DFT results

Calculations on the band of the O-H stretch of OH bonded to Si (one mode per cell) at the reacting site before the step O-SiMe3* + ZrCp(NMe2)3 → O-Zr(C5H5)(NMe2)2* + SiMe3(NMe2) (earlier: SiMe3(NMe2) binds at O-H and loses NMe2 as HNMe2) on α-cristobalite SiO2(101) with 4.9 single silanols per nm² (1.6 nm² cell) with r2SCAN+rVV10 (remark: not checked against measurements) yield an IIR per cell (E ⊥ surface) of 29 km/mol.